Calculated properties

Formula, Space group, Method, Remark, Highest Γ-point phonon frequency [cm-1], expt.
S, P3121, GGA-PBE, without LO-TO splitting, 487, "S (orthorhombic (rhombic), Fddd): highest zone-centre phonon 473 cm⁻¹ (polycrystal, 300 K, Raman-active Ag internal mode, Raman scattering)"